* Ba5Nb2O9 (#139): HSE formation energy -2.77 eV per atom
* Li4ZnP2 (R3m): r2SCAN+rVV10 formation energy -0.70 eV per atom
* magnesium metaborate (#142): r2SCAN, of the electrons alone, at long wavelengths birefringence 0.043, refractive index 1.431 [observed: MgB2O4 (phase not stated): refractive index = 1.66 (at 589 nm, greatest principal value)]
* Ba3PbS4 (Pm-3m): r2SCAN+rVV10 formation energy -1.99 eV per atom
* wurtzite CdS (P63mc): r2SCAN+rVV10 lattice thermal conductivity along a at 300 K by the Boltzmann equation in r2SCAN 10.42 W/(m K), lattice thermal conductivity along b at 300 K by the Boltzmann equation in r2SCAN 10.42 W/(m K), lattice thermal conductivity along c at 300 K by the Boltzmann equation in r2SCAN 11.28 W/(m K), free path beyond which half of the heat is carried at 300 K by the Boltzmann equation in r2SCAN 89.6 nm, mean lattice thermal conductivity with one isotope of each element at 300 K by the Boltzmann equation in r2SCAN 11.14 W/(m K), share of the heat-carrying phonons' scattering that is by four-phonon collisions at 300 K by the Boltzmann equation in r2SCAN 38.4 % [observed: thermal conductivity = 14 W/(m K) (greenockite, in the basal plane), thermal conductivity = 0.2 W/(cm K) (wurtzite, along c)]
* FeTi6SbO16 (#3): r2SCAN+U lowest optical vibration at Γ 134 cm⁻¹
* CaBi3O6 (#148): r²SCAN shear modulus 35 GPa, Young's modulus 91 GPa
* Li3CaMgGe4 (#38): r2SCAN, from the optical spectrum plasma energy of the free electrons 6.13 eV
* Li3Be3As2P (#129): r²SCAN volume 13.9 Å³ per atom
* Cd4SiAs4 (#141): HSE theoretical least direct gap 0.90 eV
* In2Sb2B3N3Te6 (#143): rev-vdW-DF2 formation energy -0.58 eV per atom
* Sc3Se4 (#12): r²SCAN formation energy -1.97 eV per atom
* MgIn2GeN4 (#82): r2SCAN+rVV10 net magnetic moment 0.00 μB per atom
* Cs2BeGeTe4 (#70): HSE theoretical band gap 1.67 eV
* Nb9PS8 (#187): r²SCAN volume 15.7 Å³ per atom
* RbRaYWO6 (#216), temperature: 300: r²SCAN lattice thermal conductivity along c at 300 K by the Boltzmann equation in r2SCAN 5.02 W/(m K)